First-principles data

Task: estimate the r²SCAN result for a vacancy of O next to a vacancy of Si in α-quartz SiO2 (P3221) (net spin 1 μB at charge +1 and 0 μB at charge 0) (remark: one charge is never the lowest (negative U); from an extrapolated curve; such values missed their lab check).
Answer: reorganization energy in charge state +1, from the optimized geometry of charge state 0 1.25 eV and Huang–Rhys factor in charge state +1, starting from the geometry of charge state 0 33

Q: What does HISS give for a zirconium-on-hafnium substitution paired with interstitial hydrogen in monoclinic hafnia (P2$_1$/c) (net spin moment: 1 μB for charge 0, 0 μB for charge -1, metastable defect configuration for charge -1) (remark: one charge is never the lowest (negative U); a lower electronic state was found; such values missed their lab check)?
A: The reorganization energy in charge state 0, from the optimized geometry of charge state -1 is 0.94 eV, the Huang–Rhys factor in charge state 0, starting from the geometry of charge state -1 is 26, the ħΩ (charge 0, 0/-1 configuration coordinate) is 29 meV, the reorganization energy in charge state -1, from the optimized geometry of charge state 0 is 0.78 eV, the Huang–Rhys factor in charge state -1, starting from the geometry of charge state 0 is 20 and the ħΩ (charge -1, 0/-1 configuration coordinate) is 30 meV.

Task: estimate the HISS result for a technetium-on-gallium substitution in gallium nitride (spin magnetic moments of 2 and 1 μB in charge states +2 and +1, respectively) (remark: such values missed their lab check).
Answer: reorganization energy in charge state +2, from the optimized geometry of charge state +1 0.60 eV, Huang–Rhys factor in charge state +2, starting from the geometry of charge state +1 12, ħΩ (charge +2, +2/+1 configuration coordinate) 46 meV, reorganization energy in charge state +1, from the optimized geometry of charge state +2 0.60 eV, Huang–Rhys factor in charge state +1, starting from the geometry of charge state +2 12 and ħΩ (charge +1, +2/+1 configuration coordinate) 45 meV

Task: estimate the HISS result for interstitial Y in diamond cubic Si (Fd-3m) (net spin 1 μB at charge +2 and 2 μB at charge +1) (remark: the spin is unsure; such values missed their lab check).
Answer: reorganization energy in charge state +2, from the optimized geometry of charge state +1 0.07 eV, Huang–Rhys factor in charge state +2, starting from the geometry of charge state +1 2.6, ħΩ (charge +2, +2/+1 configuration coordinate) 28 meV, reorganization energy in charge state +1, from the optimized geometry of charge state +2 0.07 eV, Huang–Rhys factor in charge state +1, starting from the geometry of charge state +2 2.4 and ħΩ (charge +1, +2/+1 configuration coordinate) 27 meV

Q: What does r²SCAN give for interstitial Si in beta-Si3N4 (P63/m) (net spin 1 μB at charge +3 and 0 μB at charge +2, in a metastable form at charge +2) (remark: one charge would lose its carrier to a band; from an extrapolated curve; such values missed their lab check)?
A: The reorganization energy in charge state +3, from the optimized geometry of charge state +2 is 1.04 eV and the Huang–Rhys factor in charge state +3, starting from the geometry of charge state +2 is 18.

Task: estimate the HISS result for a fluorine-on-carbon substitution paired with a silicon vacancy in 4H-silicon carbide (C on h and Si on k, m = 0 μB at charge -1, m = 1 μB at charge -2, q = -2 in a metastable configuration) (remark: such values missed their lab check).
Answer: reorganization energy in charge state -1, from the optimized geometry of charge state -2 0.82 eV, Huang–Rhys factor in charge state -1, starting from the geometry of charge state -2 17, ħΩ (charge -1, -1/-2 configuration coordinate) 44 meV, reorganization energy in charge state -2, from the optimized geometry of charge state -1 0.55 eV, Huang–Rhys factor in charge state -2, starting from the geometry of charge state -1 12 and ħΩ (charge -2, -1/-2 configuration coordinate) 41 meV

Task: estimate the HISS result for a phosphorus-on-oxygen substitution in IGZO (P2/m) (ordered cations, at the O site with nearest neighbours 2 Ga + 2 Zn (d$_{avg}$ = 2.03 Å), spin moment 1 μB in the +2 charge state and 0 μB in the +1 charge state) (remark: one charge is never the lowest (negative U); such values missed their lab check).
Answer: reorganization energy in charge state +2, from the optimized geometry of charge state +1 1.04 eV, Huang–Rhys factor in charge state +2, starting from the geometry of charge state +1 36, ħΩ (charge +2, +2/+1 configuration coordinate) 24 meV, reorganization energy in charge state +1, from the optimized geometry of charge state +2 1.15 eV, Huang–Rhys factor in charge state +1, starting from the geometry of charge state +2 38 and ħΩ (charge +1, +2/+1 configuration coordinate) 26 meV